Ga-site Li next to Ga-site Al in wurtzite GaN (charge 0, spin 1, about C1 symmetry, nucleus: Ga with 4 N at 1.93 to 1.95 Å, 1.95 Å from the atom with the most spin, the lower in isotropic coupling's size of 2 such) was studied in DD-PBE0 on HSE06 geometries (remark: the isotropic part lacks core polarization), where its isotropic ⁶⁹Ga hyperfine coupling a equals -47.6 MHz and its axial ⁶⁹Ga hyperfine coupling b (A∥ = a + 2b) equals -0.74 MHz.